First-principles data

Q: What does MACE-MPA-0 (machine-learned potential) give for O substituting for S (3-fold site) in K2SrZn2S4 [C2/m] (1 in 24)?
A: The substitution energy is -0.84 eV.

Task: estimate the GGA-PBEsol result for a Cd atom occupying a Pd lattice site (Cd_Pd) in tetragonal Pd₂Pt₉Ti [#123] (sublattice concentration 1/4).
Answer: substitution energy -0.60 eV

Q: What does HSE give for a Rh substitutional (Rh_Mo) in bcc molybdenum (sublattice concentration 1/32) (remark: doubtful: it includes the strain energy of another functional's geometry)?
A: The substitution energy is 0.62 eV.

Q: What does r²SCAN give for a Br atom occupying a F lattice site (Br_F) (site 1 of 4) in monoclinic Au₂MgF₈ [#14] (sublattice concentration 1/32)?
A: The substitution energy is 2.15 eV.

Task: estimate the r2SCAN+SOC result for a Se atom occupying a Te lattice site (Se_Te) (site 2 of 2) in orthorhombic La₄GeTe₃ [#65] (sublattice concentration 1/12) (remark: doubtful: it includes the strain energy of another functional's geometry).
Answer: substitution energy -0.82 eV

Q: What does TPSS give for a W atom occupying a Zr lattice site (W_Zr) (site 1 of 2) in orthorhombic ordered Hf₀.₅Zr₀.₃₇₅Ti₀.₁₂₅ [#31] (sublattice concentration 1/12) (remark: doubtful: it includes the strain energy of another functional's geometry)?
A: The substitution energy is 1.26 eV.

Task: estimate the r2SCAN+D4 result for Br substituting for Te (site 1 of 4) in Cd7Se3Te4 [R3m] (1 in 12).
Answer: substitution energy 0.25 eV

Task: estimate the BLYP result for V substituting for Mo in MoCoGa [F-43m] (1 in 8) (remark: doubtful: it includes the strain energy of another functional's geometry).
Answer: substitution energy -0.34 eV

Q: What does HSE give for an Ag atom occupying a Si lattice site (Ag_Si) in A15 trichromium silicide (sublattice concentration 1/8)?
A: The substitution energy is 4.71 eV.

Q: What does vdW-DF-cx give for a W atom occupying a Pt lattice site (W_Pt) (next to 3 Pt and 3 Te) in monoclinic Pt₂Te₃ [#12] (sublattice concentration 1/12) (remark: doubtful: it includes the strain energy of another functional's geometry)?
A: The substitution energy is 1.42 eV.

Task: estimate the GGA-PBEsol result for Ni substituting for Cu (site 2 of 3) in Pd4AuCu3 [P4/mmm] (1 in 12).
Answer: substitution energy 0.37 eV

Q: What does LDA give for an Al atom occupying a Si lattice site (Al_Si) (site 2 of 5) in monoclinic Ge₆Si₅C [#6] (sublattice concentration 1/10) (remark: doubtful: it includes the strain energy of another functional's geometry)?
A: The substitution energy is 0.78 eV.

Q: What does PET-OMat-S (machine-learned potential) give for a Na atom occupying a Ta lattice site (Na_Ta) (next to 4 N and 2 O) in gamma-TaNO (sublattice concentration 1/16)?
A: The substitution energy is 6.51 eV.

Q: What does rVV10 give for a Ga atom occupying a B lattice site (Ga_B) (site 1 of 2) in beta-tin tetraborate (sublattice concentration 1/16) (remark: doubtful: it includes the strain energy of another functional's geometry)?
A: The substitution energy is 2.71 eV.

Task: estimate the r2SCAN+D3(BJ)+SOC result for a Sr atom occupying an Y lattice site (Sr_Y) in tetragonal YBaSe₂F [#123] (sublattice concentration 1/8) (remark: doubtful: it includes the strain energy of another functional's geometry).
Answer: substitution energy 2.54 eV

Q: What does HSE give for an Al atom occupying a Pb lattice site (Al_Pb) in triclinic Sn₂CdPbSe₄ [#2] (sublattice concentration 1/4)?
A: The substitution energy is 0.13 eV.

Task: estimate the r2SCAN+SOC result for a Zr atom occupying a Sc lattice site (Zr_Sc) in cubic Al₄ScY [#216] (sublattice concentration 1/8) (remark: doubtful).
Answer: substitution energy -0.15 eV

Q: What does GGA-PBEsol give for a Ga atom occupying a Cu lattice site (Ga_Cu) in hexagonal CuCNS [#186] (sublattice concentration 1/8)?
A: The substitution energy is 0.94 eV.

Q: What does SOGGA give for Sb substituting for Mo in HfMoO4 [I41/amd] (1 in 4) (remark: doubtful: it includes the strain energy of another functional's geometry)?
A: The substitution energy is 1.25 eV.

Task: estimate the HSE result for a Br atom occupying a S lattice site (Br_S) (site 1 of 3) in hexagonal LuLa₃BeS₇ [#173] (sublattice concentration 1/14) (remark: doubtful: it includes the strain energy of another functional's geometry).
Answer: substitution energy 0.76 eV

Task: estimate the optB88-vdW result for Ga substituting for B (6-fold site) in Nb7Ru6B8 [P6/m] (1 in 16) (remark: doubtful: it includes the strain energy of another functional's geometry).
Answer: substitution energy 1.25 eV

Q: What does r²SCAN give for a Ge atom occupying a Be lattice site (Ge_Be) in beta-beryllia (sublattice concentration 1/16)?
A: The substitution energy is 7.50 eV.

Q: What does BLYP give for a Pd atom occupying an In lattice site (Pd_In) in damiaoite (In₂Pt) (sublattice concentration 1/16) (remark: doubtful: it includes the strain energy of another functional's geometry)?
A: The substitution energy is 0.10 eV.

Task: estimate the HSE result for a Mg atom occupying an Au lattice site (Mg_Au) in fischesserite (AuAg₃Se₂) (sublattice concentration 1/4) (remark: doubtful: it includes the strain energy of another functional's geometry).
Answer: substitution energy -0.33 eV

Task: estimate the r2SCAN+SOC result for Ti substituting for Ca (11-fold site) in Ca2AuGe2 [C2/m] (1 in 12) (remark: doubtful: it includes the strain energy of another functional's geometry).
Answer: substitution energy 1.79 eV

Task: estimate the r²SCAN result for a Pb atom occupying a Mg lattice site (Pb_Mg) in tetragonal ZnAu₃Sc₂Mg₂ [#115] (sublattice concentration 1/8).
Answer: substitution energy 0.85 eV

Task: estimate the GGA-PBEsol result for a S atom occupying an O lattice site (S_O) in cubic BiCu₃O₄ [#223] (sublattice concentration 1/16).
Answer: substitution energy 1.76 eV

Task: estimate the HSE result for a Cu atom occupying a Sn lattice site (Cu_Sn) in D019 SnTi₃ (sublattice concentration 1/6).
Answer: substitution energy 1.56 eV

Task: estimate the MACE-MPA-0+D3(BJ) (machine-learned potential) result for Ge substituting for O (site 1 of 4) in Ba2ZnO3 [C2/c] (1 in 12).
Answer: substitution energy 5.87 eV

Task: estimate the GGA-PBEsol result for a Ga atom occupying an In lattice site (Ga_In) (12-fold site) in hexagonal In₆Pt₄Ba [#187] (sublattice concentration 1/18).
Answer: substitution energy -0.01 eV

Task: estimate the vdW-DF2 result for a Bi atom occupying a Si lattice site (Bi_Si) (site 2 of 2) in coesite (silicon dioxide) [#15] (sublattice concentration 1/8) (remark: doubtful: it includes the strain energy of another functional's geometry).
Answer: substitution energy 7.27 eV

Task: estimate the GGA-PBEsol result for a Zn atom occupying a Co lattice site (Zn_Co) in cubic AlFeCo₂ [#225] (sublattice concentration 1/16).
Answer: substitution energy 0.96 eV